First-principles data

We ran transition-state theory on rev-vdW-DF2//r²SCAN+rVV10 on triisobutylaluminium adsorbed on a full inhibitor layer of (dimethylamino)trimethylsilane (bound by SiMe3(NMe2) → SiC5H14N* + ½ H2; 2.0 per nm²), less one molecule per cell, on bare (110) face of tungsten (surface cell area 1.48 nm², p = 10 Pa) (remark: not checked against measurements; with estimated vibrations) and found that its log10 of the equilibrium fractional coverage by the intact molecule at 250 °C, ignoring reactions is -0.1.

We ran transition-state theory on optB88-vdW//r²SCAN+rVV10 on (cyclopentadienyl)tris(dimethylamido)hafnium adsorbed on a full inhibitor layer of octylphosphonic acid (bound by OctPO3H2 → PC8H18O3* + ½ H2; 5.7 per nm²), less one molecule per cell, on bare (0001) face of ruthenium (surface cell area 1.57 nm², p = 10 Pa) (remark: not checked against measurements; the reference layer relaxed to a lower form; with estimated vibrations) and found that its log10 of the equilibrium fractional coverage by the intact molecule at 250 °C, ignoring reactions is -6.4.

We ran transition-state theory on r²SCAN+rVV10 on H2 adsorbed on a full inhibitor layer of iodoethane (bound by EtI → C2H5* + I*; 1.7 per nm²) on clean TiN(100) (surface cell area 1.78 nm², p = 10 Pa) (remark: this method missed its lab check on layers' densities and losses) and found that its log10 of the equilibrium fractional coverage by the intact molecule at 250 °C, ignoring reactions is -7.8.

When HfCl4 adsorbed on a full inhibitor layer of butanethiol (bound by BuSH + NH2* → C4H9S* + NH3; 3.8 per nm²) on aminated m-HfO2(001) with 3.8 bridging NH2/nm² and 3.8 bridging OH/nm² (surface cell area 1.06 nm², p = 10 Pa) is calculated with transition-state theory on ωB97M-V//r²SCAN+rVV10 (remark: not checked against measurements; the slab has a lower form; with estimated vibrations), the log10 of the equilibrium fractional coverage by the intact molecule at 250 °C, ignoring reactions is -9.6.

When H2 adsorbed on a full inhibitor layer of butyl(dimethylamino)dimethylsilane (bound by SiMe2(nBu)(NMe2) + H* → SiC6H15* + C2H7N; 2.1 per nm²) on amorphous SiO2 with 4.1 OH per nm² (1.45 nm² cell, gas at 10 Pa) is calculated with transition-state theory on HSE06-D3(BJ)//r²SCAN+rVV10 (remark: r2SCAN+rVV10 missed its lab check on layers' densities and losses; one patch of a glass that a learned potential made; the slab has a lower form), the log10 of the equilibrium fractional coverage by the intact molecule at 250 °C, ignoring reactions is -9.4.

When dicarbonyl(methylcyclopentadienyl)(nitrosyl)molybdenum adsorbed on amorphous Ta2O5 with 4.7 OH per nm² (1.27 nm² cell, gas at 10 Pa) is calculated with transition-state theory on ωB97M-V//r²SCAN+rVV10 (remark: not checked against measurements; one patch of a glass that a learned potential made; the slab has a lower form), the log10 of the equilibrium fractional coverage by the intact molecule at 250 °C, ignoring reactions is -1.5.

When MoCl5 adsorbed on a full inhibitor layer of 3-hexyne (bound by hexyne → C6H9* + ½ H2; 3.2 per nm²), less one molecule per cell, on bare cubic TaN(100), distorted (1.54 nm² cell, gas at 10 Pa) is calculated with transition-state theory on rev-vdW-DF2//r²SCAN+rVV10 (remark: not checked against measurements; its electronic state is in doubt; the ideal slab's distortion is peculiar to this cell; with estimated vibrations), the log10 of the equilibrium fractional coverage by the intact molecule at 400 °C, ignoring reactions is 0.0.

We ran transition-state theory on r²SCAN+rVV10 on bis(ethylcyclopentadienyl)ruthenium adsorbed on a full inhibitor layer of 3-hexyne (bound by hexyne + H* → C6H11*; 2.7 per nm²) on amorphous MoO3, OH coverage 4.1 nm⁻² (native MoOx model) (surface cell area 1.46 nm², p = 10 Pa) (remark: not checked against measurements; one patch of a glass that a learned potential made; with estimated vibrations) and found that its log10 of the equilibrium fractional coverage by the intact molecule at 250 °C, ignoring reactions is -8.6.

We ran transition-state theory on rev-vdW-DF2//r²SCAN+rVV10 on HfCl4 adsorbed on a full inhibitor layer of butanethiol (bound by BuSH → C4H9S* + ½ H2; 5.9 per nm²) on bare (100) face of copper (surface cell area 1.01 nm², p = 10 Pa) (remark: not checked against measurements; with estimated vibrations) and found that its log10 of the equilibrium fractional coverage by the intact molecule at 250 °C, ignoring reactions is -10.7.

We ran transition-state theory on r²SCAN+rVV10 on MoCl5 adsorbed on a full inhibitor layer of phenol (bound by phenol → C6H5O* + H*; 1.7 per nm²), less one molecule per cell, on a-Si3N4 slab terminated by NH2 (4.3 nm⁻²) and NH (4.3 nm⁻²) (surface cell area 1.16 nm², p = 10 Pa) (remark: not checked against measurements; its electronic state is in doubt; one patch of a glass that a learned potential made; the slab has a lower form; with estimated vibrations) and found that its log10 of the equilibrium fractional coverage by the intact molecule at 400 °C, ignoring reactions is -4.0.

When isopropoxodimethylaluminium adsorbed on a full inhibitor layer of (dimethylamino)trimethylsilane (bound by SiMe3(NMe2) + H* → SiC3H9* + C2H7N; 2.7 per nm²) on amorphous Al2O3 with 7.2×10¹⁴ OH/cm² (surface cell area 1.11 nm², p = 10 Pa) is calculated with transition-state theory on r²SCAN+rVV10 (remark: not checked against measurements; one patch of a glass that a learned potential made; the slab has a lower form; with estimated vibrations), the log10 of the equilibrium fractional coverage by the intact molecule at 250 °C, ignoring reactions is -5.0.